Calculated properties

| formula | space group | case | method | remark | result |
|---|---|---|---|---|---|
| Hf4GeC2Bi(11-20) surface | P-6m2, no. 187 | 5.0 Å film | DFT (r2SCAN) | - | mean nearest-neighbor separation 2.340 Å; distance between the top and bottom atomic planes of the slab 4.371 Å; shortest interatomic distance 2.124 Å |
| Si2C (disilicon carbide) | I-4m2, no. 119 | (1 0 0) face, 8.1 Å film | hybrid DFT (HSE06) | - | WF 4.6 eV |
| Lu3Sc3Se4S4 | P-1, no. 2 | - | DFT (r2SCAN) | - | E_form -2.1 eV per atom |
| AsO2 (arsenic dioxide) | Pnma, no. 62 | two-dimensional structure, 1 layer | r2SCAN+D4 | - | CBM depth below vacuum 4.7 eV |
| AuCuSn2(10-10) surface | P-3m1, no. 164 | 7.3 Å film | DFT (LDA) | - | WF 4.4 eV |
| AgCu2Al | P4mm, no. 99 | point defect V_Cu^0 (8-fold site), 32-atom cell | DFT (r2SCAN) | - | average outward relaxation of the first-neighbor shell around the defect -0.090 Å; maximum change in position of a host atom 0.117 Å |
| CuZnF5 | C2/c | neutral F vacancy (site 3 of 3), 28-atom cell | HLE16 | not the ground state | total magnetic moment per cell 7.002 μB; largest local magnetic moment (spin contribution) 0.873 μB |
| Sc2Zr2Ti3MnP4 | Cmm2, no. 35 | - | DFT (PBEsol) | - | E_form -1.1 eV per atom |